Compound & Symmetry & Method & Remark & Highest optical phonon frequency at Γ [1/cm] \\
\hline
WNi$_{7}$ & I4/mmm & EAM (force field) & without LO-TO splitting & 313 \\